Simulation summary

SrBiO$_{3}$ (strontium bismuth oxide) (P2$_{1}$/c), Sr 3d5/2 core-level photoemission | DFT-HSE06 | binding energy from the valence band top: 130.88 eV
galena (PbS) (Fm-3m), S 2p3/2 core level | DFT-HSE06 | binding energy from the valence band top: 160.51 eV
C14H18Ag2I4N2 (P-1), N 1s core level | DFT-HSE06 | binding energy from the valence band top: 400.29 eV
ZrS$_{2}$I$_{2}$ (C2/m), Zr 3d core-level photoemission, reference: zirconium, in space group 194 | DFT-r2SCAN | binding energy from the valence band top: 180.06 eV | binding energy shift: 1.26 eV | initial state part of the shift: 0.35 eV | screening part of the shift: 0.90 eV
beta-InSe (P63/mmc), Se 3d5/2 core level | DFT-HSE06 | binding energy from the valence band top: 53.06 eV
orthorhombic Bi$_{2}$SiO$_{5}$ (Cmc2$_{1}$), Bi 4f core-level photoemission, reference: bismuth, in space group 166 | DFT-r2SCAN | binding energy from the valence band top: 157.18 eV | binding energy shift: 0.18 eV | initial state part of the shift: -1.23 eV | screening part of the shift: 1.41 eV
Ca$_{2}$FeN$_{2}$ (calcium iron nitride) (C2/m), Ca 2p3/2 core-level photoemission | DFT-HSE06 | binding energy from the valence band top: 343.93 eV
VO2(M2) (C2/m), O 1s core level | DFT-HSE06 | binding energy from the valence band top: 527.12 eV
AgTa(PO$_{4}$)$_{2}$ (C2/m), O 1s core-level photoemission, reference: IrO2, in space group 136 | DFT-r2SCAN | binding energy from the valence band top: 530.60 eV | binding energy shift: 0.60 eV | initial state part of the shift: -1.91 eV | screening part of the shift: 2.51 eV
Ag2O3 (Fdd2), Ag 3d5/2 core level | DFT-HSE06 | binding energy from the valence band top: 365.11 eV
MgV$_{2}$O$_{4}$ (magnesium vanadium oxide) (I4$_{1}$/a), V 2p3/2 core-level photoemission | DFT-HSE06 | binding energy from the valence band top: 511.13 eV
ZnV$_{2}$O$_{4}$ (zinc vanadium oxide) (I4$_{1}$/a), O 1s core-level photoemission, reference: IrO2, in space group 136 | DFT-r2SCAN | binding energy from the valence band top: 530.36 eV | binding energy shift: 0.36 eV | initial state part of the shift: -0.75 eV | screening part of the shift: 1.10 eV